H_{i}^{0} in ordered Cd2Sn0.5Ge0.5O4 (C2/m, monoclinic) (28-atom supercell, referenced to the pure elements) was studied in r²SCAN+rVV10, where its formation energy E_f equals 0.33 eV.
A (001) film of LaPd4Sn6 (about 10 Å thick (on the ordered crystal's own axes)) was studied in optB88-vdW, where its work function equals 4.34 eV.
Va_{Ba}^{0} in Al2PtBa (R3m, rhombohedral) (supercell of 32 atoms) was studied in v2-sregTM, where its DOS near EF (about ±0.4 eV) equals 0.578 states/eV per atom.
Within GGA-PBEsol, In4Al3N7 (Imm2) is found to have a theoretical band gap of 0.71 eV.